Calculated properties

Calculations on Au incorporated on the Pd sublattice (12-fold site) in PPd₃Sr in C2/m (1 in 18) with r²SCAN yield a substitution energy of 0.39 eV.